PBE0-D3(BJ) predicts that the gas-phase reaction MoO2Cl2(NMe3) → MoO2Cl2 + NMe3 has a r(Mo-N), leaving ligand, reactant geometry of 2.369 Å, a total Wiberg-Mayer bond order to the leaving ligand of 0.31, a relaxed force constant of the bond that breaks of 80 N/m, a net Bader charge on the leaving group in the reactant of 0.18 e and an electronic dissociation energy with fragments kept at their geometries in the reactant of 157 kJ mol⁻¹. PBE0-D3(BJ) predicts that the gas-phase reaction MoCl5(NCMe) → MoCl5 + MeCN (NCMe: acetonitrile) has a r(Mo-N), leaving ligand, reactant geometry of 2.219 Å, a total Wiberg-Mayer bond order to the leaving ligand of 0.33, a relaxed force constant of the bond that breaks of 98 N/m, a net Bader charge on the leaving group in the reactant of 0.09 e and an electronic dissociation energy with fragments kept at their geometries in the reactant of 111 kJ mol⁻¹.